Task: estimate the HSE06+D3(BJ) result for trigonal SbTe (P-3m1).
Answer: computed energy separation between the highest filled and lowest empty states 0.038 eV

Task: estimate the r2SCAN result for the (11-20) trigonal SrYZn2Ga2 surface (P-3m1) (4.4 Å slab) (remark: doubtful).
Answer: density of electronic states g(E) within roughly 0.2 eV on either side of the Fermi level 0.621 states/eV per atom

Q: What does SOGGA give for monoclinic Mg15Rh3CuHg2 (C2/m)?
A: The ΔHf is -0.2 eV atom⁻¹.

Task: estimate the PBEsol result for trigonal Na2O (P-3m1).
Answer: a 3.648 Å, crystal density 1.833 g/cm^3, mean NN distance 2.289 Å and Na–neighbour distance averaged over the 3 closest atoms 2.289 Å
Experiment gives Na2O (Fm-3m) a density of 2.36 g/cm³.

Task: estimate the r2SCAN+rVV10 result for a neutral O_{i} center in monoclinic Hf6CN5 (P2/m) (24-atom supercell, elemental reference states) (remark: doubtful: it includes the strain energy of another functional's geometry).
Answer: formation enthalpy -0.8 eV

Q: What does MACE-MPA-0+D3(BJ) (machine-learned potential) give for Cd4SiGeSe8 (Amm2)?
A: The ΔHf is -0.5 eV atom⁻¹.

Q: What does HSE06 give for the (100) orthorhombic MnFeGe surface (Pnma) (12.8 Å slab) (remark: doubtful: it includes the strain energy of another functional's geometry)?
A: The surface energy is 1.7 J/m^2.

Task: estimate the optB88-vdW result for a neutral V_{Si} center (next to 3 Zn) in hexagonal La2CuZnSi2 (P-6m2) (calculated in a cell of 24 atoms).
Answer: density of electronic states g(E) within roughly 0.4 eV on either side of the Fermi level 0.759 states/eV per atom